Simulation summary

formula & space group & case & theory & result \\
\hline
Nb3Re (211) surface & Fm-3m, No. 225 & - & DFT-r2SCAN & surface formation energy 3.0 J m-2 \\
Na26Li2Mg24RhBi25 & P4, No. 75 & - & r²SCAN+rVV10 & elastic shear modulus 16 GPa; tensile modulus 40 GPa \\
CaAl & Pnma, No. 62 & - & DFT-r2SCAN & heat of formation -0.2 eV/atom \\
MgHfB4 & P6/mmm, No. 191 & - & DFT-r2SCAN & mass per unit volume 6.93 g cm⁻³; decomposition energy ΔE_d (compound minus competing phases) 29 meV per atom; crystal binding energy relative to isolated atoms 6.07 eV/atom; density of states at the Fermi energy 0.11 per eV per atom \\
ScHfP2 & I41/amd, No. 141 & - & r²SCAN+rVV10 & elastic shear modulus 86 GPa; tensile modulus 211 GPa \\
Nb4Mo10P7S14 & P-6, No. 174 & - & r²SCAN+rVV10 & bulk modulus 74 GPa \\
Ca5Y4Os3O18 & Pc, No. 7 & - & DFT-r2SCAN & heat of formation -2.8 eV/atom \\
NaLiCdGeO4 & Pc, No. 7 & - & DFT-r2SCAN & heat of formation -1.8 eV/atom \\
Si15O8N14 & Cc, No. 9 & neutral V_N defect & DFT-r2SCAN & change in total supercell magnetisation on introducing a vacancy 1 μB \\
Nb4N5 & I-4m2 & - & DFT-r2SCAN & net magnetization 0.0 Bohr magnetons per atom \\
Ta5FeRu6 & Immm & - & DFT-r2SCAN & mass per unit volume 14.11 g cm⁻³; decomposition energy ΔE_d (compound minus competing phases) 37 meV per atom; crystal binding energy relative to isolated atoms 7.21 eV/atom; density of states at the Fermi energy 0.44 per eV per atom \\
X2 phase Y2SiO5 (10-1) surface & - & - & DFT-r2SCAN & surface formation energy 1.1 J m-2 \\
Ag24(AsO4)7(PO4) & R3, No. 146 & - & DFT-HSE06 & heat of formation -0.7 eV/atom \\
CdSb2 & I4122 & - & r²SCAN+rVV10 & bulk modulus 36 GPa \\
BaCdO2 & P3121, No. 152 & - & r²SCAN+U & heat of formation -2.1 eV/atom \\
Sr3VO5 & P4212 & - & DFT-HSE06 & theoretical min. direct gap 2.61 eV \\
Sr4AcAsSe4 & I4/mmm, No. 139 & - & DFT-HSE06 & theoretical min. direct gap 0.92 eV; theoretical electronic band gap E_g with SOC included 0.68 eV \\
ZnAlON & Pmn21, No. 31 & - & DFT-HSE06 & theoretical min. direct gap 3.60 eV \\
TaMoO4 & P2/c, No. 13 & - & DFT-HSE06 & theoretical min. direct gap 2.73 eV; mass per unit volume 8.10 g cm⁻³ \\
Cs3VMo2(SO4)6 & P-3 & - & r²SCAN+U & bulk modulus 28 GPa \\
LiMg2Pd & Fm-3m & (111) surface & DFT-r2SCAN & work function Φ 3.1 eV \\
ZrZnAlGe (111) surface & Pmmm, No. 47 & - & DFT-r2SCAN & surface formation energy 0.8 J m-2 \\
Hf7B10N2 (10-13) surface & P-6m2, No. 187 & - & DFT-r2SCAN & surface formation energy 3.2 J m-2 \\
ScNbBi2 & Pmma, No. 51 & - & r²SCAN+rVV10 & maximum magnetic moment on an individual atom 1.17 μB; saturation magnetic polarisation J_s 0.00 T; absolute value of the spin polarization at E_F 0.00 %; magnetic energy difference ΔE = E_other − E_FM (lowest-energy other order) -20.1 meV per magnetic atom \\